[ωB97M-V/C-PCM//B3LYP-D4] the aqueous cleavage of the Si-Cl bond of Si(OH)3-Cl by water (helped by HF), 3 further explicit waters, etchant at 1 mol/L, direct path with no adduct (remark: this method missed its lab check): relative Gibbs energy of the pre-reactive complex (25 °C, separated reactants as zero) = 21.4 kJ/mol
[r2SCAN] a-InGaZnO4 obtained at a quenching rate of 3 K ps⁻¹, O atom (bonded to 1 In, 2 Ga and 1 Zn; 2.59 Å from the defect) at an O vacancy holding one H (charge -1; as H on metal; the missing O was bonded to 2 Ga and 2 Zn; nearest metals Ga at 1.6 Å, Zn at 1.7 Å, Zn at 2.0 Å, Ga at 2.5 Å and Zn at 3.4 Å) (remark: not checked against measurements; a learned potential made the glass; it may ionize in a larger cell; metals trap two of the electrons, and in HSE06 such forms are almost never as stable as charge +1; without the cell's charged background, about 0.2 eV higher per unit of positive charge; with the core hole its sign may differ): initial-state O 1s binding energy relative to the average for oxygen in the defect-free film = 0.23 eV, initial-state O 1s core-level binding energy shift relative to the same atom in the defect-free structure = 0.21 eV